According to r²SCAN, Al substituting for Ni at the coincidence interface of Si-terminated NiSi2(111) with Ti-terminated TiN(111) (Ni replaced by a solute atom 1.7 Å from the interface, coverage one solute per 0.88 nm², 7 and 12 surface cells matched, relative rotation 10.9°, TiN strained -2.8% and -2.8%) (remark: not checked against measurements; an idealized interface, with no sites tried inside the TiN) has a solute segregation energy, referenced to a substitutional site in bulk NiSi2 (negative values favour segregation) of -0.49 eV.
At the RPBE level, a Mo_Ni substitutional defect at the Σ5 (310)[001] symmetric tilt GB in NiSi2 (fluorite) (one segregated atom for every 0.92 nm² of boundary) (remark: not checked against measurements; the solute relaxes over 1 Å off that site) shows a solute segregation energy to the energetically preferred site from a substitutional site in bulk NiSi2 (negative if bound) of -0.94 eV.
According to r²SCAN, Ti_Si at the coincidence-site-lattice interface between Si-terminated NiSi2(111) and O-terminated α-quartz SiO2(0001) (Si replaced by a solute atom 1.4 Å from the interface, coverage one solute per 0.88 nm², 7 and 4 surface cells matched, relative rotation 19.1°, SiO2 strained 2.4% and 2.4%) (remark: not checked against measurements; an idealized interface, with no sites tried inside the SiO2; the partner has distorted) has a solute segregation energy, referenced to a substitutional site in bulk NiSi2 (negative values favour segregation) of 0.31 eV.